First-principles data

With r2SCAN meta-GGA, we obtain for Pd2Zn2In [P4/mbm] a plasma frequency of 6.71 eV, a rms Fermi velocity of 9.21 ×10⁵ m/s, a resistivity times mean free path of 10.9 ×10⁻¹⁶ Ω m², a lowest plasma frequency of 6.29 eV, a highest plasma frequency of 6.91 eV and a resistivity times mean free path along best axis of 10.3 ×10⁻¹⁶ Ω m². With r2SCAN meta-GGA, we obtain for copper disulfide [Pnnm] a plasma frequency of 4.99 eV, a rms Fermi velocity of 6.10 ×10⁵ m/s, a resistivity times mean free path of 12.3 ×10⁻¹⁶ Ω m², a lowest plasma frequency of 4.42 eV, a highest plasma frequency of 5.67 eV and a resistivity times mean free path along best axis of 9.78 ×10⁻¹⁶ Ω m². Calculations on GdSb [Fm-3m] with r2SCAN+rVV10 yield a plasma frequency of 1.92 eV, a rms Fermi velocity of 6.05 ×10⁵ m/s and a resistivity times mean free path of 82.1 ×10⁻¹⁶ Ω m². Calculations on HfTi2Ga [Cmcm] with r2SCAN meta-GGA yield a plasma frequency of 2.97 eV, a rms Fermi velocity of 2.64 ×10⁵ m/s, a resistivity times mean free path of 16.1 ×10⁻¹⁶ Ω m², a lowest plasma frequency of 2.04 eV, a highest plasma frequency of 3.65 eV and a resistivity times mean free path along best axis of 10.8 ×10⁻¹⁶ Ω m². With r2SCAN meta-GGA, we obtain for SmRu2 [Fd-3m] a plasma frequency of 3.88 eV, a rms Fermi velocity of 3.54 ×10⁵ m/s, a resistivity times mean free path of 13.0 ×10⁻¹⁶ Ω m² and a spin polarisation of current of -25 %. Calculations on Zn3GaAl3 [P6_3/m] with r2SCAN meta-GGA yield a plasma frequency of 9.95 eV, a rms Fermi velocity of 13.1 ×10⁵ m/s, a resistivity times mean free path of 6.88 ×10⁻¹⁶ Ω m², a lowest plasma frequency of 9.48 eV, a highest plasma frequency of 10.81 eV and a resistivity times mean free path along best axis of 5.94 ×10⁻¹⁶ Ω m². With r2SCAN meta-GGA, we obtain for CeGeOSe2 [P2_1/m] a plasma frequency of 2.14 eV, a rms Fermi velocity of 2.12 ×10⁵ m/s, a resistivity times mean free path of 33.0 ×10⁻¹⁶ Ω m², a lowest plasma frequency of 0.99 eV, a highest plasma frequency of 2.61 eV and a resistivity times mean free path along best axis of 25.7 ×10⁻¹⁶ Ω m². With r2SCAN meta-GGA, we obtain for Y3P2Se [I4/mmm] a plasma frequency of 4.31 eV, a rms Fermi velocity of 8.17 ×10⁵ m/s, a resistivity times mean free path of 22.0 ×10⁻¹⁶ Ω m², a lowest plasma frequency of 4.14 eV, a highest plasma frequency of 4.39 eV and a resistivity times mean free path along best axis of 20.8 ×10⁻¹⁶ Ω m².